| Formula | Space group | Method | Electron effective mass m* [m0] |
|---|---|---|---|
| FeAuSe2 | I-42d | r²SCAN+rVV10 | 1.27 |
| RbTlBr$_{3}$ (rubidium thallium bromide) | Fm-3m | r²SCAN+rVV10 | 0.21 |